Calculations on a (110) slab of stannous sulfide (SnS) (Pnma) (5.6 Å thick layer) with PET-OMAD-S (machine-learned potential) yield a γ_surf of 0.54 J/m2.
Calculations on neutral antisite Zn on the Cu sublattice in stannite copper zinc tin sulphide (32-atom supercell) with r²SCAN yield a mean outward relaxation of the nearest neighbours around the defect of 0.036 Å and a maximum host-atom displacement of 0.057 Å.